First-principles data

| formula | symmetry | system | functional | remark | result |
|---|---|---|---|---|---|
| cubic diindium trioxide | - | Ti-O pair (Ti_In–Oᵢ), charge 0, spin 1/2, on the In site with 6 O at a mean 2.19 Å, about C1 symmetry, nucleus: In with 6 O at 2.12 to 2.27 Å, 2.64 Å from the atom with the most spin | DFT-HSE06 | this charge is never the stable one; the sign means little, as η is near 1 | CQ(¹¹⁵In) 157 MHz; nuclear quadrupole coupling asymmetry η 0.98 |
| indium gallium zinc oxide | P2/m | Zn-on-In antisite, Ga and Zn ordered in rows, charge +1, spin 1, on the In site with 6 O at a mean 2.19 Å, about Cs symmetry, nucleus: In with 6 O at 2.14 to 2.22 Å, 2.19 Å from the atom with the most spin, mean of 2 alike | DFT-HSE06 | - | CQ(¹¹⁵In) 188 MHz; nuclear quadrupole coupling asymmetry η 0.65; ∫(ρ↑ − ρ↓) dV over the atom's Voronoi cell -0.010 electrons; s-orbital spin population in the atom's PAW sphere -0.009 electrons; site-projected net spin of p character (PAW sphere) -0.008 electrons; d-projected spin magnetization within the atom's PAW sphere 0.003 electrons |